Calculated properties

r2SCAN meta-GGA gives a (100) film of ordered Hf0.5Zr0.5Zn2 (approximately 8 Å in thickness, {11-20}-oriented in the parent hexagonal frame, cadmium in place of the outermost zinc) an E_vac − EF of 4.71 eV.
DFT (PBEsol) gives the (11-20) hexagonal YPtP surface (P-6m2, No. 187) (slab thickness = 8.2 Å) an E_vac − EF of 4.02 eV.
sX-LDA gives the (010) monoclinic ordered In0.5Ga0.5As0.5Sb0.5 surface (Cm, No. 8) (slab thickness = 6.5 Å) an ionization potential of 5.26 eV.
HSE06 hybrid DFT gives the (010) surface of YMoN3 (Pmc21) (11.8 Å film) a surface energy of 0.93 J m⁻².
r2SCAN meta-GGA predicts that the (010) monoclinic Ni2AuAgSn4 surface (C2/m, No. 12) (slab thickness = 10.2 Å) has a mean distance to the closest neighbouring atom of 2.592 angstrom, a distance between the top and bottom atomic planes of the slab of 8.273 angstrom and a minimum atomic pair distance r_min of 2.521 angstrom.
HSE06 hybrid DFT predicts that a neutral Se vacancy in a sheet of Mo2SSeTe2 (36-atom cell, from the pure elements) has a ΔEf of 3.02 eV.
PBEsol+D3(BJ) gives a neutral B interstitial in Ba3Sr3AgZn2 (P31m) (27-atom cell, from the pure elements) (remark: doubtful: it includes the strain energy of another functional's geometry) a ΔEf of 1.19 eV.
optB86b-vdW gives neutral hafnium on the platinum site in orthorhombic MgHfPt2Sb2 (Fdd2, No. 43) (24-atom supercell, elemental reference states) (remark: doubtful: it includes the strain energy of another functional's geometry) a ΔEf of 4.40 eV.